Computed values

Task: estimate the HISS result for NpB2C [R-3m].
Answer: theoretical energy gap 0.00 eV

Q: What does DFT (LDA) give for La2Pd2In [P4/mbm]?
A: The DOS within ~0.2 eV of E_F is 0.578 states/eV per atom.

Task: estimate the DD-RSH-CAM result for C4I4S3 [P-1].
Answer: theoretical energy gap 1.88 eV

Q: What does PET-OMAD-S+D3(BJ) (machine-learned potential) give for C10H6O6 [C2/c] (at 4.5 GPa) (remark: without LO-TO splitting)?
A: The maximum zone-center phonon frequency (no LO-TO splitting) is 3246 cm^-1.

Task: estimate the PET-MAD-S 1.6 (machine-learned potential) result for MgHg3S4 [R3m].
Answer: G_VRH 13.78 GPa, polycrystalline Young's modulus (Hill) 38.15 GPa, stiffness matrix element C11 78.02 GPa, stiffness matrix element C12 46.21 GPa, stiffness matrix element C13 40.48 GPa and stiffness matrix element C33 84.80 GPa

Task: estimate the DFT-PBEsol result for Cu2RhAl3 [P4/mmm].
Answer: formation energy per atom -0.49 eV/atom

Task: estimate the DFT-PBEsol result for Ru4Ni5 [I4/mmm] (on the lattice of Ru4Ir5).
Answer: DOS within ~0.2 eV of E_F 1.560 states/eV per atom, spin polarization near the Fermi level 3.64 %, G_VRH 76.27 GPa, polycrystalline Young's modulus (Hill) 184.3 GPa, stiffness matrix element C11 191.2 GPa and stiffness matrix element C12 48.25 GPa

Task: estimate the DFT-PBEsol result for InBNSb [P3m1].
Answer: DOS within ~0.2 eV of E_F 0.222 states/eV per atom

Task: estimate the DFT-HSE06 result for Cs3Rb2CuSbAs [R3m].
Answer: theoretical smallest valence-to-conduction band gap at the same k-point 1.773 eV and reciprocal of the direction-averaged inverse hole effective mass 1.114 m0

Task: estimate the Stillinger-Weber (force field) result for Cd4Se3Te [Cm] (+2.4% biaxial strain in the (100) plane, other dimensions held).
Answer: E(ε) − E(0) 12.31 meV atom⁻¹ and mean biaxial stress (tension positive) 2.697 GPa

Task: estimate the DFT-HSE06 result for RuCu3Al6 [P3m1] (+3.6% shear strain between [1-100] and [0001]).
Answer: theoretical energy gap 0.00 eV

Q: What does DFT (LDA) give for La8Cu2Ag [C2/m] (-0.8% biaxial strain in the (010) plane)?
A: The DOS within ~0.4 eV of E_F is 1.175 states/eV per atom.